First-principles data

Experimentally, AlN (wurtzite, P63mc) at ambient pressure has a band gap of 6.1 eV (0 K).
Q: What does r2SCANh give for aluminum nitride (#225) (at p = 10 GPa) (remark: doubtful: the step to a band edge, which was taken from another method's bands, may not hold here)?
A: The theoretical band gap E_g is 6.7 eV.

Task: estimate the PBEsol result for TaMoAs2 (Imm2) (+1% biaxial strain in the (100) plane).
Answer: theoretical band gap E_g 0.0 eV

Task: estimate the HSE06 result for YSc2InN4 (I-4m2) (-1.6% biaxial strain in the (001) plane).
Answer: theoretical band gap E_g 1.7 eV

Q: What does r2SCAN give for Cr3Mo2WB6 (C2)?
A: The E_form is -0.4 eV per atom.

Q: What does LDA give for V2WTaS8 (#156)?
A: The theoretical band gap E_g is 0.0 eV.

Task: estimate the PBEsol+SOC result for In2CoSc3 (#123) (+2.4% (110) biaxial strain).
Answer: magnetic moment per atom 0.0 μB/atom

Task: estimate the r2SCAN result for NiAs-type CuSn (under biaxial strain of +2.4% in the (10-10) plane, other dimensions fixed).
Answer: lowest zone-center optical phonon frequency (negative if imaginary) 96.05 cm⁻¹

Q: What does r2SCAN+rVV10 give for ordered Si0.5Ge0.5BiSe3 (#157)?
A: The hole conductivity effective mass (directional harmonic mean) is 0.533 m_0.

Task: estimate the N12 result for Al4CuNi5 (#123).
Answer: V/N 11 A^3/atom

Task: estimate the rVV10 result for ordered GaTe0.5Se0.5 (#187) (uniaxial strain ∥ [11-20]: +2.4%, transverse dimensions constant).
Answer: strain energy per atom 3.604 meV per atom and uniaxial tensile stress (negative in compression) 1.642 GPa

Q: What does PBEsol give for ordered Ga0.75Al0.25As0.5Sb0.5 (#160) (uniaxially strained by -2% along [1-100])?
A: The a is 4.124 Å, the cell parameter along the c axis is 40.99 Å, the mass density is 5.124 g/cm^3, the ⟨d_NN⟩ is 2.511 Å, the distance from gallium to the closest atom in its first coordination shell is 2.459 Å and the d_max from Ga to its first coordination shell is 2.649 Å.

Experimentally, ZrO2 (monoclinic, P21/c) at ambient pressure has a highest zone-centre phonon of 757 cm⁻¹ (highest Raman-active mode, Raman spectroscopy).
Task: estimate the r2SCAN result for monoclinic zirconia (at p = 5 GPa) (remark: without LO-TO splitting).
Answer: highest phonon wavenumber at q = 0 (without LO–TO splitting) 754 cm⁻¹

Q: What does LDA give for Ti4S7O (P1)?
A: The theoretical band gap E_g is 0.0 eV.

Q: What does r2SCAN give for WSnCu6Se8 (#216)?
A: The E_form is -0.4 eV per atom.

Task: estimate the PBEsol result for InPS3Se (#1) (uniaxially strained by -3% along [001]) (remark: without LO-TO splitting).
Answer: highest phonon wavenumber at q = 0 (without LO–TO splitting) 539 cm⁻¹

Q: What does PBEsol give for Cd2Zn4SeS5 (P1)?
A: The longitudinal wave speed c_L in a polycrystal is 4.747 km/s, the polycrystalline shear wave velocity is 2.390 km/s and the Debye temperature (elastic) is 287.4 K.